Task: estimate the DFT-HSE06 result for a sheet of Si3H.
Answer: ionisation energy 5.00 eV

Q: What does DFT-PBE give for GaAlNAs in Pmm2, no. 25 (applied [001]–[100] shear of +5.4%)?
A: The average nearest-neighbor distance is 2.104 Å, the distance from nitrogen to the closest atom in its first coordination shell is 1.965 Å and the distance from nitrogen to the furthest atom in its first coordination sphere is 2.115 Å.

Task: estimate the MACE-MPA-0+D3(BJ) (machine-learned potential) result for Sb4S3Te3 in C2/m (+2% biaxial strain in the (001) plane).
Answer: E_strain 2.904 meV per atom and avg. in-plane stress (+ = tension) 0.781 GPa

Q: What does DFT-PBE give for GeSi2N4 in Pm, no. 6 (+2.4% biaxial strain parallel to (100))?
A: The calculated VBM–CBM gap is 3.09 eV.